DFT results

Crystal	Symmetry	Method	n at 589 nm along the indicatrix axis 20° from the crystallographic c axis	Refractive index at 589 nm in a direction 26° from the a axis	589 nm refractive index along an indicatrix axis inclined at 41° to b
C32H28Co3N6O10	P-1	r2SCAN+rVV10 shifted to the HSE06 gap	1.66	1.73	1.91